First-principles data

Q: What does DFT (PBEsol) give for HfCo6Sn (space group P4/mmm)?
A: The heat of formation is -0.04 eV per atom.

Q: What does SevenNet-l3i5 (machine-learned potential) give for ZnGa2S2TeSe (space group P1)?
A: The heat of formation is -0.60 eV per atom.

Q: What does DSH give for Fr3CuAg2As2 (space group C2/m)?
A: The theoretical smallest direct gap is 2.234 eV.

Task: estimate the hybrid DFT (HSE06) result for CsScMnI6 (space group P312) ((0001) plane strained biaxially by +1.5%).
Answer: magnetic moment per atom 0.56 μ_B/atom

Task: estimate the B1WC result for BaCaCdP2 (space group Cmc21) (at the lattice parameters of BaCaZnP2).
Answer: theoretical smallest direct gap 1.867 eV

Task: estimate the sX-LDA result for chalcopyrite cadmium tin arsenide ((001) plane strained biaxially by -1.5%).
Answer: mean atomic volume 27.0 Å3/atom

Q: What does BLYP give for La2Te2HF (space group P-6m2)?
A: The bulk modulus K is 57 GPa.

Q: What does DFT (PBEsol) give for Pd3S (space group Cmcm) ((010) plane strained biaxially by +1%)?
A: The theoretical VBM–CBM gap is 0.00 eV.

Q: What does r2SCAN+D3(BJ) give for C3H5AuClN (space group P21/m) (pressure: 8 GPa)?
A: The hole effective mass (harmonic mean over directions) is 1.534 m₀.

Q: What does DFT (r2SCAN) give for Sc2AgZn (space group Pmma) ((001) plane strained biaxially by +1.5%) (remark: doubtful)?
A: The minimum first-shell distance around Zn is 2.865 Å and the maximum first-shell bond length around zinc is 3.420 Å.

Q: What does DFT-LDA give for Fe3RhSi4 (space group R3)?
A: The density of states within about 0.2 eV of the Fermi energy is 0.795 states/eV per atom, the spin polarisation of the electronic states near the Fermi level is 18.37 % and the maximum atom-resolved spin moment is 0.371 Bohr magnetons.

Task: estimate the DFT (PBEsol) result for La2Co4GeSb3 (space group P-4m2) (remark: without LO-TO splitting).
Answer: highest-frequency Γ mode without LO–TO splitting 273 cm^-1